Simulation summary

| formula | space group | system | functional | remark | ionization potential (IP) [eV] |
|---|---|---|---|---|---|
| Sb2OSSe | C2/m | sheet, 2 layers | rVV10 | - | 5.27 |
| tetragonal Sr4SbTe2Cl(100) surface | I4/mmm | 16.3 Å film | r²SCAN | - | 3.75 |
| Mg2BrI3 | Pm | sheet, 1 layer | r²SCAN+rVV10 | - | 6.66 |
| trigonal MgZn3SSe3(11-20) surface | P3m1 | 6.0 Å film | HSE06 | - | 6.63 |
| trigonal CsLiHgF6(11-20) surface | P312 | 5.5 Å film | LDA | doubtful: the cells may differ in a second way, such as a distortion that only some of them made, so their differences needn't come from the stated change | 7.96 |
| orthorhombic GaAlSb2(100) surface | Pmn2_1 | 8.7 Å film | LAK | - | 5.08 |
| rhombohedral Cd3HgS2Se2(11-20) surface | R3m | 6.3 Å film | HSE12 | - | 6.39 |
| tetragonal BeAg2SnSe4(100) surface | I-4 | 5.9 Å film | r²SCAN+rVV10 | - | 5.52 |
| Hf2SeTe3 | Pm | sheet, 2 layers | HISS | doubtful | 5.24 |
| orthorhombic PtS2 | Pbca | two-dimensional (2D) nanosheet, 4 layers | rev-vdW-DF2 | - | 5.43 |
| 1T-HfS2 | P-3m1 | sheet, 1 layer | LDA | - | 6.53 |
| MgPSe3 | R-3 | sheet, 3 layers | HSE06+D3 | - | 6.60 |